A free-standing (101) nanofilm (thickness 0.38 nm) of W2N (ditungsten nitride) (space group #141) (6 atomic layers, both faces W-terminated and cut 0.94 Å above the next N/W layer, 300 K, current along [010], by projection on atomic spheres) was studied in DFT (r2SCAN), where its G_layer/G_total (ballistic, layer 1 from the top, W) equals 24.9 %, its G_layer/G_total (ballistic, layer 2 from the top, W) equals 20.4 % and its G_layer/G_total (ballistic, layer 3 from the top, N) equals 4.6 %.